Compound; Case; Functional; Remark; Highest defect-mode frequency in the harmonic, fixed-host approximation [1/cm]; net charge on that F (Bader partitioning) [e]
interstitial F in amorphous InGaZnO4 (cooled at 270 K/ps); charge -1, as a fluoride ion, with F bonded to Ga at 1.97 Å, Ga at 2.03 Å; r²SCAN; a learned potential made the glass; 418; -0.81